Formula  Symmetry  Theory  Remark  Result
K2Cd2SSe2  C2/m  r2SCAN  -  density 3.919 g/cm³; mean distance to the nearest neighbour 2.725 Å; lattice constant a 14.44 Å; lattice constant b 4.329 Å; lattice constant c 7.959 Å; β of the conventional cell 122.9 °
VMoSn3Te10  Cm  PBEsol  -  density 6.980 g/cm³; mean distance to the nearest neighbour 2.774 Å; lattice constant a 14.63 Å; lattice constant b 3.760 Å; lattice constant c 15.78 Å; β of the conventional cell 102.7 °
Na2Li4W3O12  P-1  r2SCAN  -  density 4.312 g/cm³; mean distance to the nearest neighbour 1.851 Å; lattice constant a 9.098 Å; lattice constant b 9.135 Å; lattice constant c 9.311 Å; mean distance from Li to its 4 nearest neighbours 1.985 Å
Cs2UI5Br  I4mm  PBEsol  -  density 5.118 g/cm³; mean distance to the nearest neighbour 3.169 Å; lattice constant a 8.308 Å; lattice constant c 11.45 Å; mean distance from Br to its nearest neighbour 2.723 Å; mean distance from I to its nearest neighbour 2.978 Å
Fe5Ni3Ir3Ga  C2  PBEsol  -  density 12.82 g/cm³; mean distance to the nearest neighbour 2.519 Å; lattice constant a 12.55 Å; lattice constant b 5.163 Å; lattice constant c 4.405 Å; β of the conventional cell 91.08 °
Ti6VMoC6N2  Pm  r2SCAN  -  density 5.643 g/cm³; mean distance to the nearest neighbour 2.124 Å; lattice constant a 5.244 Å; lattice constant b 3.030 Å; lattice constant c 10.05 Å; β of the conventional cell 100.0 °
germanium diphosphide (GeP2)  Pa-3  r2SCAN  -  density 4.217 g/cm³; mean distance to the nearest neighbour 2.252 Å; lattice constant a 5.963 Å; mean distance from P to its nearest neighbour 2.116 Å
Mg6Ir4ZnCdSi4  Cm  r2SCAN  -  density 7.623 g/cm³; mean distance to the nearest neighbour 2.577 Å; lattice constant a 18.96 Å; lattice constant b 4.157 Å; lattice constant c 7.194 Å; β of the conventional cell 112.2 °
TaWAs2  Pmn21  r2SCAN  -  density 12.47 g/cm³; mean distance to the nearest neighbour 2.554 Å; mean distance from W to its 8 nearest neighbours 2.696 Å; mean distance from Ta to its 8 nearest neighbours 2.701 Å
LiYS2  R-3m  r2SCAN  -  density 3.252 g/cm³; mean distance to the nearest neighbour 2.734 Å; mean distance from Li to its 6 nearest neighbours 2.735 Å
Zr4Ni8AlGaSb2  C2/m  r2SCAN  -  density 8.047 g/cm³; mean distance to the nearest neighbour 2.530 Å; lattice constant a 17.86 Å; lattice constant b 4.136 Å; lattice constant c 7.166 Å; β of the conventional cell 113.7 °
Sc2LiAgSe4  Ima2  HSE06  -  density 5.037 g/cm³; mean distance to the nearest neighbour 2.614 Å; lattice constant a 9.302 Å; lattice constant b 9.281 Å; lattice constant c 7.951 Å; mean distance from Ag to its 4 nearest neighbours 2.655 Å
KNa2Au3C6  C2/m  PBEsol  -  density 5.209 g/cm³; mean distance to the nearest neighbour 1.799 Å; lattice constant a 11.60 Å; lattice constant b 5.610 Å; lattice constant c 7.625 Å; β of the conventional cell 105.9 °
ordered Al0.25In0.75Se  Cm  r2SCAN+D3(BJ)  -  density 5.040 g/cm³; mean distance to the nearest neighbour 2.554 Å; lattice constant a 16.96 Å; lattice constant b 3.938 Å; lattice constant c 6.843 Å; β of the conventional cell 97.86 °
Sn2S2TeSe  Pmc21  r2SCAN+D3(BJ)  -  density 5.306 g/cm³; mean distance to the nearest neighbour 2.658 Å; lattice constant a 3.826 Å; lattice constant b 6.567 Å; mean distance from Se to its 3 nearest neighbours 2.713 Å; mean distance from Te to its 3 nearest neighbours 2.875 Å
Ag3AuGeSb3  P4/mmm  r2SCAN  -  density 8.771 g/cm³; mean distance to the nearest neighbour 2.824 Å; lattice constant a 5.668 Å; lattice constant c 5.648 Å; mean distance from Au to its 6 nearest neighbours 2.831 Å; mean distance from Ag to its 6 nearest neighbours 2.831 Å
Pb2Cd6Se4Te3S  Fmm2  HSE06  -  density 5.669 g/cm³; mean distance to the nearest neighbour 2.717 Å; lattice constant a 8.980 Å; lattice constant b 9.062 Å; lattice constant c 26.20 Å; mean distance from Te to its 4 nearest neighbours 2.877 Å
ordered Zn0.25Cd0.75Se2  R-3  PBEsol  -  density 6.215 g/cm³; mean distance to the nearest neighbour 2.500 Å; lattice constant a 9.282 Å; lattice constant c 11.11 Å; mean distance from Cd to its 6 nearest neighbours 2.794 Å; mean distance from Zn to its 6 nearest neighbours 2.618 Å
Na6CrFeSi2C2O14  Pm  r2SCAN  not the ground state  density 3.063 g/cm³; mean distance to the nearest neighbour 1.694 Å; lattice constant a 5.154 Å; lattice constant b 6.533 Å; lattice constant c 8.856 Å; β of the conventional cell 91.08 °
PdTl2Br6  Fm-3m  HSE06  -  density 5.817 g/cm³; mean distance to the nearest neighbour 2.737 Å; lattice constant a 10.43 Å; mean distance from Br to its nearest neighbour 2.464 Å
Al4Ga3B3P8As2  Cm  r2SCAN  -  density 3.455 g/cm³; mean distance to the nearest neighbour 2.198 Å; lattice constant a 30.39 Å; lattice constant b 3.673 Å; lattice constant c 6.443 Å; β of the conventional cell 92.95 °
In2HfSe3  P21/m  rev-vdW-DF2  -  density 6.508 g/cm³; mean distance to the nearest neighbour 2.776 Å; lattice constant a 8.150 Å; lattice constant b 3.852 Å; lattice constant c 10.58 Å; β of the conventional cell 97.82 °
Nb3Hf2VGeSi2  Amm2  r2SCAN  -  density 8.912 g/cm³; mean distance to the nearest neighbour 2.585 Å; lattice constant a 3.514 Å; lattice constant b 12.27 Å; lattice constant c 7.045 Å; mean distance from Hf to its 12 nearest neighbours 2.959 Å
Ga2SiO5  Cmcm  r2SCAN  -  density 5.134 g/cm³; mean distance to the nearest neighbour 1.805 Å; lattice constant a 3.554 Å; lattice constant b 9.661 Å; lattice constant c 9.325 Å; mean distance from Ga to its 6 nearest neighbours 2.018 Å